First-principles data

| compound | space group | functional | remark | ΔE_mix vs. P-3m1 CdAt2 and P-3m1 ZnAt2 [meV/atom] |
|---|---|---|---|---|
| ZnCdAt4 | P2/m | r²SCAN+rVV10 | doubtful: it includes the strain energy of another functional's geometry | 8.053 |